DFT results

compound & case & theory & remark & result \\
\hline
clean TiN(100) & reaction RuO4 → RuO3* + O* at a full inhibitor layer of methanesulfonic acid (bound by MeSO3H → CH3SO3* + ½ H2; 5.6 per nm²), supercell area of 1.78 nm² & rev-vdW-DF2//r2SCAN+rVV10 & not checked against measurements; from a constrained structure, not a true saddle; its electronic state is in doubt & saddle-point energy relative to the isolated reactants 3.89 eV; ΔE$_{TS}$, inhibited minus uninhibited surface, each at its best site 9.50 eV \\
amorphous HfO$_2$ with 6.7 OH/nm² & reaction O-H* + HfCpCl3 → O-Hf(C5H5)Cl2* + HCl (HfCpCl3 = trichloro(cyclopentadienyl)hafnium) at a full inhibitor layer of acetylacetone (enol) (bound by Hacac + OH* → C5H7O2* + H2O; 3.3 per nm²), less one molecule per cell,, supercell area of 1.19 nm² & r2SCAN+rVV10 & not checked against measurements; from a constrained structure, not a true saddle; one patch of a glass that a learned potential made; the inhibitors move aside, over an unknown barrier; the true top may be higher & saddle-point energy relative to the isolated reactants 0.27 eV; transition-state energy relative to the adsorbed state 0.78 eV; ΔE$_{TS}$, inhibited minus uninhibited surface, each at its best site 1.48 eV \\
W (110), bare & reaction Hf(NMe2)4 → Hf(NMe2)3* + NMe2* (Hf(NMe2)4 = tetrakis(dimethylamido)hafnium) at a full inhibitor layer of (3-aminopropyl)triethoxysilane (bound by APTES → SiC7H18NO2* + C2H5O*; 1.3 per nm²), supercell area of 1.48 nm² & optB88-vdW//r2SCAN+rVV10 & not checked against measurements; an unconfirmed saddle; the reference layer relaxed to a lower form & saddle-point energy relative to the isolated reactants 2.01 eV; ΔE$_{TS}$, inhibited minus uninhibited surface, each at its best site 4.97 eV \\
amorphous Al2O3 with 7.2 OH per nm² & reaction O-H* + InMe3 → O-InMe2* + CH4 (InMe3 = trimethylindium) at a full inhibitor layer of (dimethylamino)trimethylsilane (bound by SiMe3(NMe2) + H* → SiC3H9* + C2H7N; 2.7 per nm²), less one molecule per cell,, 1.11 nm² cell & HSE06-D3(BJ)//r2SCAN+rVV10 & not checked against measurements; one patch of a glass that a learned potential made; the slab has a lower form & saddle-point energy relative to the isolated reactants -0.46 eV; transition-state energy relative to the adsorbed state 0.89 eV; ΔE$_{TS}$, inhibited minus uninhibited surface, each at its best site 0.37 eV; reaction energy before product desorption, relative to the separated reactants -2.40 eV; reaction energy to the fully separated products, referenced to the separated reactants -2.08 eV \\
Ru (0001), bare & reaction Hf(NO3)4 → HfN4O12* (with its ring open) at a full inhibitor layer of acetylacetone (enol) (bound by Hacac → C5H7O2* + ½ H2; 2.5 per nm²), less one molecule per cell,, supercell area of 1.57 nm² & rev-vdW-DF2//r2SCAN+rVV10 & not checked against measurements; other bonds change too; the true top may be higher & saddle-point energy relative to the isolated reactants -4.20 eV \\
bare Cu(111) & reaction [C2H2N3]* + Ru(tmm)(CO)3 → [C2H2N3]Ru(tmm)(CO)2* + CO (Ru(tmm)(CO)3 = tricarbonyl(trimethylenemethane)ruthenium) at a full inhibitor layer of 1,2,4-triazole (bound by triazole → C2H2N3* + ½ H2; 5.4 per nm²), 1.48 nm² cell & rev-vdW-DF2//r2SCAN+rVV10 & not checked against measurements; an unconfirmed saddle & saddle-point energy relative to the isolated reactants 0.90 eV; transition-state energy relative to the adsorbed state 1.31 eV \\
amorphous SiO2 with 4.1 OH per nm² & reaction O-[C3H9Si]* + Mn(iPr-amd)2 → O-Mn(iPr-amd)* + [C3H9Si]iPr-amd (Mn(iPr-amd)2 = bis(N,N'-diisopropylacetamidinato)manganese) at a full inhibitor layer of (dimethylamino)trimethylsilane (bound by SiMe3(NMe2) + H* → SiC3H9* + C2H7N; 2.8 per nm²), less one molecule per cell,, 1.45 nm² cell & optB88-vdW//r2SCAN+rVV10 & not checked against measurements; a higher saddle may lie on the way; an unconfirmed saddle; one patch of a glass that a learned potential made; the slab has a lower form & saddle-point energy relative to the isolated reactants 1.62 eV \\
a-Si$_3$N$_4$ with 4.3 NH$_2$/nm² and 4.3 NH/nm² & reaction N-H* + Ru(EtCp)2 → N-Ru(EtCp)* + EtCpH (Ru(EtCp)2 = bis(ethylcyclopentadienyl)ruthenium) at a full inhibitor layer of phenol (bound by phenol → C6H5O* + H*; 1.7 per nm²), supercell area of 1.16 nm² & ωB97M-V//r2SCAN+rVV10 & not checked against measurements; its edge-sharing tetrahedra may be unusually reactive; one patch of a glass that a learned potential made; the slab has a lower form & saddle-point energy relative to the isolated reactants 2.08 eV; transition-state energy relative to the adsorbed state 3.29 eV; ΔE$_{TS}$, inhibited minus uninhibited surface, each at its best site 0.10 eV; reaction energy before product desorption, relative to the separated reactants 1.22 eV; reaction energy to the fully separated products, referenced to the separated reactants 1.94 eV \\